1. VPt$_{2}$Al [Fm-3m, no. 225]: r2SCAN softest optical mode frequency at q = 0 (negative if unstable) 70.59 cm^-1
2. SrCaPb$_{2}$O$_{6}$ [Pmc2$_{1}$, no. 26]: PBEsol softest optical mode frequency at q = 0 (negative if unstable) 41.94 cm^-1